Computed values

ScYGaN3 (space group Cm), in the ScInGaN3 lattice | PBE0 | computed min. direct gap: 4.165 eV